First-principles data

With r2SCAN+D3(BJ), we obtain for monoclinic In4Ga4SSe7 (Cm) a theoretical widest band gap in the vicinity of the Fermi level of 1.029 eV and a theoretical E_LUMO − E_HOMO of 1.029 eV.